First-principles data

crystal & system & method & remark & desorption energy of both gaseous products [eV] \\
\hline
monoclinic ZrO$_2$(001) carrying 7.5 bridging OH groups per nm² & etch step *Zr + *OH + HCl(g) + H2O(g) → *Zr-Cl + H2O(g) + H2O(g) (HCl turning OH into H2O, with H2O as the proton's relay), lateral cell size: 1.07 nm² & r²SCAN+rVV10 & not checked against measurements; a better way to the gas may need less & 2.01 \\
bixbyite In$_2$O$_3$(111) hydroxylated with 3.4 bridging OH nm⁻² & etch step *In + *OH + HF(g) + H2O(g) → *In-F + H2O(g) + H2O(g) (HF turning OH into H2O, with H2O as the proton's relay), lateral cell size: 1.78 nm² & rev-vdW-DF2//r²SCAN+rVV10 & not checked against measurements; includes a rearrangement after desorption & 1.65 \\
slab of GaN(10$\bar{1}$0) with one NH$_2$ adsorbed at each top-layer Ga site and one H at each top-layer N site & etch step *Ga + *NH2 + HF(g) + H2O(g) → *Ga-F + H2O(g) + NH3(g) (HF turning NH2 into NH3, with H2O as the proton's relay), lateral cell size: 0.99 nm² & HSE06-D3(BJ)//r²SCAN+rVV10 & not checked against measurements; a better way to the gas may need less & 0.47 \\